{"formula": "C10H10Cl4N2Pt", "sg": "C2/m", "xc": "HISS", "theoretical lowest direct bandgap [eV]": 2.538}
{"formula": "monoclinic LuSc₃C₃", "sg": "Cc", "xc": "RS-DDH+SOC", "theoretical lowest direct bandgap [eV]": 0.738}